- amorphous In-Ga oxide (In:Ga = 1:1), O vacancy holding one H (charge 0; with one electron trapped on metals): HSE06 on r2SCAN geometries (remark: not checked against measurements; a learned potential made the glass; such forms are almost never the stable ones; some sites may ionize in a larger cell) standard deviation σ of the entire electron paramagnetic resonance spectrum due to indium, gallium and hydrogen hyperfine splittings, mean of 5 sites 528.7 mT, σ of the entire EPR pattern (In, Ga and H hfs), min of 5 sites 105.8 mT, maximum standard deviation of the full EPR spectrum due to In, Ga and H hyperfine coupling among 5 sites 857.9 mT, site-to-site scatter (1σ, 5 sites) in the standard deviation of the entire EPR pattern arising from In, Ga and H hyperfine interactions 313.0 mT